First-principles data

At the r²SCAN level, the (100) CoNiSi4 surface (space group Pmmn) (film 5.6 angstroms in thickness) (remark: doubtful: it includes the strain energy of another functional's geometry) shows a surface energy γ of 1.81 J/m2.

According to RPBE+U, the (010) MgZn2O3 surface (space group Imm2) (film 9.8 angstroms in thickness) (remark: doubtful: it includes the strain energy of another functional's geometry) has a surface energy γ of 0.79 J/m2.

At the DFT-LDA level, the (001) B32 NaIn surface (film 7.4 angstroms in thickness) (remark: doubtful: it includes the strain energy of another functional's geometry) shows a surface energy γ of 0.63 J/m2.

According to GGA-PBEsol, the (11-20) surface of NbAl (space group P-6m2) (8.8 Å film) (remark: doubtful: it includes the strain energy of another functional's geometry) has a surface energy γ of 2.01 J/m2.

At the GGA-PBE level, the (001) B1 AlN surface (film 6.1 angstroms in thickness) (remark: doubtful: it includes the strain energy of another functional's geometry) shows a surface energy γ of 1.24 J/m2.

At the MACE-MPA-0 (machine-learned potential) level, the (11-20) ordered Ga0.5Sc0.5N surface (space group R3m) (film 6.6 angstroms in thickness) shows a surface energy γ of 1.23 J/m2.

At the GGA-PBE level, the (10-10) ZrN surface (space group P6_3/mmc) (film 5.5 angstroms in thickness) (remark: doubtful: it includes the strain energy of another functional's geometry) shows a surface energy γ of 1.43 J/m2.

According to GGA-PBEsol, the (100) surface of FeCoB2 (space group Pmn21) (4.5 Å film) has a surface energy γ of 3.44 J/m2.

At the GGA-PBE level, the (100) TiSiGe surface (space group Fdd2) (film 6.1 angstroms in thickness) (remark: doubtful: it includes the strain energy of another functional's geometry) shows a surface energy γ of 1.78 J/m2.

According to GGA-PBE, the (110) surface of B2 CoGa (space group Pm-3m) (12.2 Å film) has a surface energy γ of 1.39 J/m2.

At the r2SCAN+D3(BJ)-ATM level, the (010) LaTaO4 surface (space group P2/c) (film 17.0 angstroms in thickness) shows a surface energy γ of 0.84 J/m2.

At the GGA-PBE level, the (110) FeCo2Pd surface (space group P4mm) (film 3.7 angstroms in thickness) shows a surface energy γ of 1.96 J/m2.

At the DFT-LDA level, the (11-20) CaHfO2F2 surface (space group R3m) (film 5.5 angstroms in thickness) shows a surface energy γ of 1.00 J/m2.

At the MACE-MPA-0 (machine-learned potential) level, the (001) surface of LiAlO2 (space group P41212) (6.3 Å film) shows a surface energy γ of 1.51 J/m2.

According to GGA-PBEsol, the (100) SnSi2CGe2 surface (space group Imm2) (film 5.6 angstroms in thickness) has a surface energy γ of 1.16 J/m2.

According to GGA-PBE, the (100) surface of CaNi2Si2 (space group I4/mmm) (8.0 Å film) has a surface energy γ of 1.35 J/m2.